Computed values

RPBE//r2SCAN+rVV10 gives the reaction MoO2Cl2 → MoO2Cl* + Cl* on clean (110) facet of Mo (1.12 nm² cell) (remark: not checked against measurements; other bonds change too) a reaction energy (from the separated reactants to the adsorbed products, with the surface annealed) of -3.26 eV.
transition-state theory on rev-vdW-DF2//r2SCAN+rVV10 predicts that the reaction MeOH → OMe* + H* (dissociative adsorption) on Ru(0001), with a quarter layer of O in hcp hollows (2×2) (1.01 nm² cell) (remark: r2SCAN+rVV10 missed its lab check on barriers) has a log10 of the rate of crossing the barrier in s⁻¹ (from the gas at 1 Torr, per free site, 300 °C) of 4.4, a log10 of the rate of crossing the barrier in s⁻¹ (from the gas at 1 Torr, per free site, 400 °C) of 4.1, a log10 of the rate constant of crossing the barrier in s⁻¹ (from the adsorbed state, 100 °C) of 5.3, a log10 of the rate constant of crossing the barrier in s⁻¹ (from the adsorbed state, 200 °C) of 6.9, a log10 of the rate constant of crossing the barrier in s⁻¹ (from the adsorbed state, 300 °C) of 8.0 and a log10 of the rate constant of crossing the barrier in s⁻¹ (from the adsorbed state, 400 °C) of 8.7.
PBEsol (partly with r2SCAN force constants) + T-matrix and Boltzmann transport predicts that the hydrogen interstitial in AlSb (charge -1, no free-carrier scattering, 1e20 defects/cm³) (remark: the same calculation in r2SCAN missed its lab check on dopants that give free carriers; the defect's scattering is probably a little low) has a lattice thermal conductivity at 200 K of 33.3 W/(m K), a lattice thermal conductivity at 400 K of 18.1 W/(m K) and a lattice thermal conductivity at 600 K of 12.3 W/(m K).
r2SCAN gives interstitial O near the interface of SiO2 on Si3N4 (2.9 Å into the amorphous Si3N4 from interface 1, bonded to 2 Si at charge +1, bonded to 2 Si at charge -2) (remark: one site in one model; one charge is only metastable; the glass itself may hold the carrier; includes a wider rearrangement of the stack; the same calculation in HSE06 missed its lab check) a transition level above valence band of amorphous Si3N4 (+1/0) of -0.07 eV.
PBEsol gives migration of the boron interstitial in zircon-type HfSiO₄ (path: the lowest for long-range travel along one line, charge -1) (remark: not checked against measurements) a migration barrier of 1.06 eV.
r2SCAN gives a substitutional boron impurity at the silicon site in α-quartz SiO₂ (charge -1, C2 symmetry, local vibrational mode: the 2nd highest of 2, in a phonon gap) (remark: its lab check passed, but had no case like this; may lie within the host's longitudinal optical band) an isotope shift of the harmonic wavenumber (¹⁰B in place of ¹¹B at the defect's B) of 28.7 cm-1.
r2SCAN predicts that a Zn atom (bonded to 5 O; 2.72 Å from the defect) at interstitial H (charge -1; as a hydroxyl; nearest metals Zn at 2.5 Å, In at 2.5 Å, In at 2.7 Å, Zn at 2.7 Å and Zn at 2.8 Å) in InGaZnO₄ (amorphous, quench rate = 270 K/ps) (remark: such values missed their lab check; a learned potential made the glass; the structure isn't a minimum in HSE06; it may ionize in a larger cell; metals trap two of the electrons, and in HSE06 such forms are almost never as stable as charge +1; includes a lasting rearrangement of the glass) has a quadrupole coupling C_Q of ⁶⁷Zn of -10.8 MHz and a field-gradient asymmetry η of 0.71.
r2SCAN ΔSCF on r2SCAN+rVV10 geometries predicts that a Cl atom (bonded to Ta, and to Ir of the surface; one of 2 alike) of intact adsorbed TaCl5 on Ir(111), with a quarter layer of O in fcc hollows (2×2) (coverage 0.98 per nm²) (remark: its lab check passed, but had no case like this; at best metastable, as a reacted form is lower; a bond of the surface opens) has a core-level Cl 2p3/2 binding energy (from the Fermi level, calibrated to one measured line) of 197.85 eV.
r2SCAN+rVV10 predicts that an inhibitor layer of dichlorodimethylsilane (bound by SiMe2Cl2 + H* → SiC2H6Cl* + HCl) on amorphous Al₂O₃ with 7.2×10¹⁴ OH/cm² (1.11 nm² cell, 0.9 molecules per nm²) (remark: one patch of a glass that a learned potential made; the slab has a lower form) has a highest occupied level of the slab (relative to vacuum) of -6.96 eV and a lowest unoccupied level of the slab (relative to vacuum) of -2.33 eV.
ωB97M-V/SMD//B3LYP-D4 with 12 explicit outer waters and a learned potential's vibrations gives the aqueous conversion of [SnCl2(OH)3(H2O)]⁻ (octahedral, singlet) to [SnCl2(OH)3]⁻ (trigonal bipyramidal, singlet) (balanced by liquid water) (remark: not checked against measurements; unsure by about 10 kJ/mol) a standard Gibbs energy change at 25 °C of 29.0 kJ/mol.
ωB97X-D3(BJ) predicts that the gas-phase reaction RuO4 + Si(OSiH3)3 → RuO3 + Si(O)(OSiH3)3 (second reactant: a molecular model of an E′ centre, which is a threefold Si with an unpaired electron; surface modeled: silica) (remark: the pair has a much lower bound form, so the molecule may stay on the site instead) has a reaction entropy at 298 K and 1 bar of 27.3 J/(mol K) and a zero-point contribution to the reaction enthalpy of -3.4 kJ/mol.
ωB97M-V/C-PCM//B3LYP-D4 predicts that the aqueous etch step in which OH⁻ breaks the Si-O bond of the SiF₃-OSi(CH₃)₃ cluster (a model for a silylated oxide or low-k layer) (3 further explicit waters, etchant at 1 mol/L, associative path) (remark: this method missed its lab check; in ωB97M-V/SMD it lies below a neighboring minimum, so is no barrier from that side) has a Gibbs energy of the fourth transition state relative to the separated reactants (Si-O breaks, 25 °C) of -18.2 kJ/mol.
DD-PBE0 on HSE06 geometries predicts that a substitutional arsenic impurity at the oxygen site in m-ZrO₂ (charge 0, spin 1/2, on the O site with 3 Zr at a mean 2.09 Å, about C1 symmetry, nucleus: O with 3 Zr at 2.08 to 2.23 Å, 2.6 Å from the atom with the most spin) (remark: this charge is never the stable one) has an isotropic ¹⁷O hyperfine coupling a of -16.9 MHz, an axial ¹⁷O hyperfine coupling b (A∥ = a + 2b) of -6.86 MHz, a quadrupole coupling eQVzz/h of ¹⁷O of -1.27 MHz and a net spin on the atom (in its Voronoi cell) of 0.044 electrons.
r2SCAN+rVV10 gives Sr-doped tetragonal (P42/nmc) ZrO₂ with Sr on 3.12% of cation sites and compensating vacancies on 1.56% of O sites (clamped to the polar phase's (111) plane at -3% biaxial strain, in its own lowest orientation, one quasi-random Zr31SrO63 cell) (remark: the tetragonal cell is distorted, and is tetragonal only on average) an effective coordination number of Sr of 6.8, a mean bond length of Sr of 2.447 Å, an effective coordination number of Zr of 6.4, a mean bond length of Zr of 2.134 Å, an effective coordination number of O of 3.2 and a mean bond length of O of 2.139 Å.
r2SCAN+rVV10 predicts that Hf₀.₅Zr₀.₅O₂:Sr (6.25 cat%) in the monoclinic P21/c phase with compensating V_O on 3.12% of sites (stress-free, one quasi-random Hf15Zr15Sr2O62 cell) has an effective coordination number of Sr of 5.6, a mean bond length of Sr of 2.413 Å, an effective coordination number of Hf of 6.6, a mean bond length of Hf of 2.122 Å, an effective coordination number of Zr of 6.5 and a mean bond length of Zr of 2.135 Å.
HSE06 (partly with r2SCAN force constants) + T-matrix and Boltzmann transport predicts that a substitutional fluorine impurity at the nitrogen site in GaN (charge +2, no free-carrier scattering, averaged over directions) (remark: the same calculation in r2SCAN missed its lab check on dopants that give free carriers; the defect's scattering is probably a little low) has a lattice thermal conductivity at 300 K (1e17 defects/cm³) of 238 W/(m K), a lattice thermal conductivity at 300 K (1e18 defects/cm³) of 233 W/(m K), a lattice thermal conductivity at 300 K (1e19 defects/cm³) of 201 W/(m K), a lattice thermal conductivity at 300 K (1e20 defects/cm³) of 118 W/(m K) and a lattice thermal conductivity at 300 K (1e21 defects/cm³) of 51.7 W/(m K).